DFT results

the reaction dmpd* → CH3C(CH2)CC(CH2)CH3* + H* on Ru(10-11), dmpd: 2,4-dimethylpentadienyl by rev-vdW-DF2 (remark: not checked against measurements) -> reaction energy (each species adsorbed separately) -0.41 eV
the reaction SiN* → N* + Si* on Mo(321) by RPBE//rev-vdW-DF2 (remark: not checked against measurements) -> reaction energy (each species adsorbed separately) -0.59 eV